{"formula": "one lithium atom on an unsupported 1H-phase MoSe2 monolayer with one selenium vacancy on the upper side", "xc": "rev-vdW-DF2 on r2SCAN+rVV10 geometries", "remark": "the same calculation in r2SCAN+rVV10 missed its lab check", "binding energy at the most stable site, relative to the free atom (positive = bound) [eV]": 2.40, "most favourable site energy, adatom on the perfect sheet taken as zero [eV]": -1.00}
{"formula": "Al", "sg": "Fm-3m", "case": "W_Al-N_i pair, 108 atoms in the defect-free supercell", "xc": "r2SCAN", "remark": "not checked against measurements; the interaction reaches far, so further shells and periodic images may matter; may not be converged with the k-mesh", "binding energy (most stable structure identified, positive for attraction and negative for repulsion) [eV]": 0.114}